DFT results

Task: estimate the r2SCAN result for the (110) surface of GeTcO4 (space group P2/c).
Answer: ionization energy 6.63 eV

Q: What does r2SCAN+rVV10 give for triclinic NiAu4S3 (space group No. 2)?
A: The density is 10.58 g cm⁻³, the energy above the convex hull of competing phases is 62 meV per atom, the crystal binding energy relative to isolated atoms is 3.81 eV per atom and the Fermi-level density of states is 0.14 per eV per atom.